compound  system  functional  remark  result
amorphous Al₂O₃ with 7.2 OH/nm²  butylamine adsorbed, surface cell area 1.11 nm²  transition-state theory on optB88-vdW//r2SCAN+rVV10  not checked against measurements; one patch of a glass that a learned potential made; the slab has a lower form  E_a(molecular desorption, 250 °C) in the Arrhenius rate law 1.64 eV; log10 of the rate coefficient for molecular desorption in s⁻¹ at 150 °C -1.3; log10 of the rate coefficient for molecular desorption in s⁻¹ at 250 °C 2.5; log10 of the rate coefficient for molecular desorption in s⁻¹ at 350 °C 5.0; log10 of the rate coefficient for molecular desorption in s⁻¹ at 450 °C 6.8
amorphous WO3 with 4.1 OH per nm² (a model of tungsten's native oxide), carrying the product of O-H* + Ru(EtCp)2 → O-Ru(EtCp)* + EtCpH  H2 adsorbed, surface cell area 1.46 nm²  transition-state theory on optB88-vdW//r2SCAN+rVV10  not checked against measurements; one patch of a glass that a learned potential made  E_a(molecular desorption, 250 °C) in the Arrhenius rate law 0.24 eV; log10 of the rate coefficient for molecular desorption in s⁻¹ at 150 °C 12.4; log10 of the rate coefficient for molecular desorption in s⁻¹ at 250 °C 13.0
amorphous TiO2 with 4.1 OH per nm²  tricarbonyl(trimethylenemethane)ruthenium adsorbed on a full inhibitor layer of aniline (bound by aniline + OH* → C6H6N* + H2O; 2.7 per nm²), 1.46 nm² cell  transition-state theory on r2SCAN+rVV10  not checked against measurements; one patch of a glass that a learned potential made; with estimated vibrations  E_a(molecular desorption, 250 °C) in the Arrhenius rate law 0.81 eV; log10 of the attempt frequency for molecular desorption in s⁻¹ at 250 °C 17.6; log10 of the rate coefficient for molecular desorption in s⁻¹ at 150 °C 7.9; log10 of the rate coefficient for molecular desorption in s⁻¹ at 250 °C 9.8; log10 of the rate coefficient for molecular desorption in s⁻¹ at 350 °C 11.0
amorphous Si₃N₄ film surface with NH₂ and NH site densities of 4.3 and 4.3 nm⁻², respectively  methanethiol adsorbed, surface cell area 1.16 nm²  transition-state theory on r2SCAN+rVV10  not checked against measurements; one patch of a glass that a learned potential made; the slab has a lower form  E_a(molecular desorption, 250 °C) in the Arrhenius rate law 0.51 eV; log10 of the attempt frequency for molecular desorption in s⁻¹ at 250 °C 16.0; log10 of the rate coefficient for molecular desorption in s⁻¹ at 150 °C 9.8; log10 of the rate coefficient for molecular desorption in s⁻¹ at 250 °C 11.0; log10 of the rate coefficient for molecular desorption in s⁻¹ at 350 °C 11.8; log10 of the rate coefficient for molecular desorption in s⁻¹ at 450 °C 12.4
amorphous SiO₂ with 4.1 OH/nm²  MoO2Cl2 adsorbed on a full inhibitor layer of aniline (bound by aniline + OH* → C6H6N* + H2O; 3.4 per nm²), surface cell area 1.45 nm²  transition-state theory on r2SCAN+rVV10  not checked against measurements; one patch of a glass that a learned potential made; the slab has a lower form; with estimated vibrations  E_a(molecular desorption, 400 °C) in the Arrhenius rate law 0.44 eV; log10 of the attempt frequency for molecular desorption in s⁻¹ at 400 °C 16.4; log10 of the rate coefficient for molecular desorption in s⁻¹ at 250 °C 12.1; log10 of the rate coefficient for molecular desorption in s⁻¹ at 400 °C 13.1
clean Pt(111) surface  HfCl4 adsorbed on a full inhibitor layer of trimethoxy(propyl)silane (bound by Si(nPr)(OMe)3 → SiC6H15O3* + ½ H2; 1.8 per nm²), less one molecule per cell,, surface cell area 1.67 nm²  transition-state theory on optB88-vdW//r2SCAN+rVV10  not checked against measurements; with estimated vibrations  E_a(molecular desorption, 250 °C) in the Arrhenius rate law 2.20 eV; log10 of the rate coefficient for molecular desorption in s⁻¹ at 150 °C -9.1; log10 of the rate coefficient for molecular desorption in s⁻¹ at 250 °C -4.0; log10 of the rate coefficient for molecular desorption in s⁻¹ at 350 °C -0.6
clean W(110) surface  bis(tert-butylimido)bis(dimethylamido)molybdenum adsorbed on a full inhibitor layer of 3-hexyne (bound by hexyne → C6H9* + ½ H2; 3.4 per nm²), surface cell area 1.48 nm²  transition-state theory on optB88-vdW//r2SCAN+rVV10  not checked against measurements; its electronic state is in doubt; with estimated vibrations  E_a(molecular desorption, 250 °C) in the Arrhenius rate law 0.97 eV; log10 of the rate coefficient for molecular desorption in s⁻¹ at 150 °C 8.2; log10 of the rate coefficient for molecular desorption in s⁻¹ at 250 °C 10.4; log10 of the rate coefficient for molecular desorption in s⁻¹ at 350 °C 11.9
amorphous HfO₂ with 6.7 OH/nm²  tetrakis(dimethylamido)hafnium adsorbed on a full inhibitor layer of methanethiol (bound by MeSH + OH* → CH3S* + H2O; 3.3 per nm²), less one molecule per cell,, surface cell area 1.19 nm²  transition-state theory on r2SCAN+rVV10  not checked against measurements; one patch of a glass that a learned potential made; with estimated vibrations  E_a(molecular desorption, 250 °C) in the Arrhenius rate law 1.13 eV; log10 of the attempt frequency for molecular desorption in s⁻¹ at 250 °C 19.1; log10 of the rate coefficient for molecular desorption in s⁻¹ at 150 °C 5.6; log10 of the rate coefficient for molecular desorption in s⁻¹ at 250 °C 8.2; log10 of the rate coefficient for molecular desorption in s⁻¹ at 350 °C 9.9
bare Cu(111)  tetrakis(dimethylamido)hafnium adsorbed on a full inhibitor layer of ethanethiol (bound by EtSH → C2H5S* + ½ H2; 6.1 per nm²), less one molecule per cell,, 1.48 nm² cell  transition-state theory on optB88-vdW//r2SCAN+rVV10  not checked against measurements; with estimated vibrations  E_a(molecular desorption, 250 °C) in the Arrhenius rate law 0.84 eV; log10 of the rate coefficient for molecular desorption in s⁻¹ at 150 °C 9.0; log10 of the rate coefficient for molecular desorption in s⁻¹ at 250 °C 11.0; log10 of the rate coefficient for molecular desorption in s⁻¹ at 350 °C 12.3
TiN (100), bare  phenylphosphonic acid adsorbed, surface cell area 1.16 nm²  transition-state theory on optB88-vdW//r2SCAN+rVV10  not checked against measurements  E_a(molecular desorption, 250 °C) in the Arrhenius rate law 1.86 eV; log10 of the rate coefficient for molecular desorption in s⁻¹ at 150 °C -1.9; log10 of the rate coefficient for molecular desorption in s⁻¹ at 250 °C 2.4; log10 of the rate coefficient for molecular desorption in s⁻¹ at 350 °C 5.3; log10 of the rate coefficient for molecular desorption in s⁻¹ at 450 °C 7.3
bare Ru(0001)  HfCl4 adsorbed on a full inhibitor layer of trimethylamine (bound by NMe3 → C3H8N* + ½ H2; 3.2 per nm²), less one molecule per cell,, 1.57 nm² cell  transition-state theory on rev-vdW-DF2//r2SCAN+rVV10  not checked against measurements; with estimated vibrations  E_a(molecular desorption, 250 °C) in the Arrhenius rate law 1.91 eV; log10 of the rate coefficient for molecular desorption in s⁻¹ at 150 °C -5.2; log10 of the rate coefficient for molecular desorption in s⁻¹ at 250 °C -0.8; log10 of the rate coefficient for molecular desorption in s⁻¹ at 350 °C 2.1
clean Mo(110) surface  MoCl5 adsorbed on a full inhibitor layer of benzaldehyde (bound by benzaldehyde → C7H5O* + ½ H2; 2.0 per nm²), surface cell area 1.54 nm²  transition-state theory on rev-vdW-DF2//r2SCAN+rVV10  not checked against measurements; with estimated vibrations  E_a(molecular desorption, 400 °C) in the Arrhenius rate law 2.14 eV; log10 of the rate coefficient for molecular desorption in s⁻¹ at 250 °C -2.6; log10 of the rate coefficient for molecular desorption in s⁻¹ at 400 °C 2.0; log10 of the rate coefficient for molecular desorption in s⁻¹ at 550 °C 4.9
clean (001) surface of C54-TiSi₂  tetrakis(dimethylamido)hafnium adsorbed on a full inhibitor layer of acetic acid (bound by AcOH → C2H3O2* + H*; 3.2 per nm²), surface cell area 1.57 nm²  transition-state theory on optB88-vdW//r2SCAN+rVV10  not checked against measurements; the slab has a lower form; with estimated vibrations  E_a(molecular desorption, 250 °C) in the Arrhenius rate law 1.02 eV; log10 of the rate coefficient for molecular desorption in s⁻¹ at 150 °C 6.9; log10 of the rate coefficient for molecular desorption in s⁻¹ at 250 °C 9.3; log10 of the rate coefficient for molecular desorption in s⁻¹ at 350 °C 10.8
amorphous Si₂N₂O (1.7 NH₂/nm², 3.4 OH/nm², 3.4 NH/nm²)  HfCl4 adsorbed on a full inhibitor layer of (dimethylamino)trimethylsilane (bound by SiMe3(NMe2) + H* → SiC3H9* + C2H7N; 2.5 per nm²), less one molecule per cell,, surface cell area 1.18 nm²  transition-state theory on r2SCAN+rVV10  not checked against measurements; one patch of a glass that a learned potential made; the slab has a lower form; with estimated vibrations  E_a(molecular desorption, 250 °C) in the Arrhenius rate law 1.09 eV; log10 of the attempt frequency for molecular desorption in s⁻¹ at 250 °C 18.5; log10 of the rate coefficient for molecular desorption in s⁻¹ at 150 °C 5.5; log10 of the rate coefficient for molecular desorption in s⁻¹ at 250 °C 8.0; log10 of the rate coefficient for molecular desorption in s⁻¹ at 350 °C 9.7
hydroxylated monoclinic ZrO₂(1̄11) facet bearing 4.5 bridging OH groups per square nanometer  ethanol adsorbed, surface cell area 1.33 nm²  transition-state theory on r2SCAN+rVV10  not checked against measurements; includes a rearrangement of the surface  E_a(molecular desorption, 250 °C) in the Arrhenius rate law 1.31 eV; log10 of the attempt frequency for molecular desorption in s⁻¹ at 250 °C 17.2; log10 of the rate coefficient for molecular desorption in s⁻¹ at 150 °C 1.5; log10 of the rate coefficient for molecular desorption in s⁻¹ at 250 °C 4.5; log10 of the rate coefficient for molecular desorption in s⁻¹ at 350 °C 6.5; log10 of the rate coefficient for molecular desorption in s⁻¹ at 450 °C 8.0
clean p(2×2)-reconstructed Si₀.₅Ge₀.₅(100) surface with asymmetric dimers  SiCl4 adsorbed, surface cell area 1.22 nm²  transition-state theory on HSE06-D3(BJ)//r2SCAN+rVV10  not checked against measurements; one random arrangement of the alloy  E_a(molecular desorption, 250 °C) in the Arrhenius rate law 0.54 eV; log10 of the rate coefficient for molecular desorption in s⁻¹ at 150 °C 9.1; log10 of the rate coefficient for molecular desorption in s⁻¹ at 250 °C 10.3; log10 of the rate coefficient for molecular desorption in s⁻¹ at 350 °C 11.2; log10 of the rate coefficient for molecular desorption in s⁻¹ at 450 °C 11.7